{"formula": "InGaZnO₄ with an amorphous structure", "case": "Zn atom (bonded to 4 O; 3.23 Å from the defect) at interstitial H (charge +1; as a hydroxyl; nearest metals Zn at 2.3 Å, Ga at 2.4 Å, Zn at 2.8 Å, In at 3.0 Å and Ga at 3.1 Å)", "xc": "r2SCAN", "remark": "such values missed their lab check; a learned potential made the glass; the structure isn't a minimum in HSE06; includes a lasting rearrangement of the glass; the sign means little, as η is near 1", "⁶⁷Zn quadrupole coupling constant (C_Q) [MHz]": -10.3, "EFG asymmetry parameter η": 0.93}